compound, space group, case, theory, remark, result
orthorhombic CoHfSi2, Cmcm, "(001) slab, 7.8 Å thick film", DFT (LDA), -, calculated band gap 0.00 eV
trigonal Al3Ga5TeSe7, P3m1, "Sb on the Se site (site 4 of 7), 3.57% Sb substitution", r²SCAN+D3(BJ), "doubtful: the moment doesn't fit the electron count, so bands are partly filled on this k-mesh", net spin moment of the cell 0.788 μB; largest spin moment on one atom 0.103 μB
hexagonal GaIr3Y2, P63/mmc, "(10-10) slab, 9.5 Å thick film", DFT-HSE06, doubtful: it includes the strain energy of another functional's geometry, surface energy 2.00 J/m²
tetragonal Al2RhFe, P4/mmm, "(110) slab, 8.2 Å thick film", optB88-vdW, doubtful: it includes the strain energy of another functional's geometry, surface energy 2.22 J/m²
monoclinic Mn2TiS6, C2/m, "free-standing 2D crystal, 2L", r²SCAN+rVV10, -, mean distance to the nearest neighbour 2.346 Å; height between the outermost atoms 8.666 Å; mean spacing of the layers 5.853 Å
tetragonal Cu4Al4RhAg, P4/m, -, PET-MAD-S 1.6 (machine-learned potential), -, shear modulus (Hill average) 59.47 GPa; Young's modulus (Hill average) 155.1 GPa; elastic constant C11 221.7 GPa; elastic constant C12 54.12 GPa; elastic constant C13 115.7 GPa; elastic constant C33 170.4 GPa
cubic SnNiLuLi, F-43m, -, DSH+SOC, -, calculated widest gap near the Fermi level 0.257 eV; calculated gap between filled and empty levels 0.257 eV
trigonal AlBNP, P3m1, -, DFT-PBEsol, -, volume 11.5 Å³ per atom